Q: What does PBEsol give for Nb$_{\mathrm{Zr}}$ (site 2 of 4) in Zr$_8$C$_3$N$_5$ (Cmm2) (x_Nb = 6.25%)?
A: The density of states within about 0.4 eV of the Fermi energy is 0.282 states/eV per atom.

Q: What does rigid-ion Morse (force field) give for a Mg$_5$ZnO$_6$(100) slab (C2/m) (12.7-Å-thick slab)?
A: The surface energy σ is 1.10 J m-2.

Q: What does PBE give for vanadium replacing molybdenum in MoSi$_2$ (Fmmm) (+0.75% biaxial strain in the (110) plane, 1/9 doping) (remark: doubtful)?
A: The density of states within about 0.4 eV of the Fermi energy is 0.190 states/eV per atom.

Task: estimate the PBEsol result for an ordered GaP$_{0.4}$As$_{0.6}$(100) slab (Imm2) (5.9-Å-thick slab).
Answer: ionization potential 5.16 eV